Simulation summary

oxygen vacancy with incorporated hydrogen near the interface of amorphous SiO$_2$ on amorphous InGaZnO$_4$, model 2, 3.4 Å from interface 2 on the amorphous InGaZnO$_4$ side by HSE (remark: one site in one model; the passivant doesn't stay bonded at the defect; includes a wider rearrangement of the stack; not checked against measurements) => hydrogen binding energy with respect to interstitial H 5.0 Å into amorphous InGaZnO$_4$ (positive = bound), Fermi level at the conduction-band minimum of amorphous InGaZnO$_4$ 0.56 eV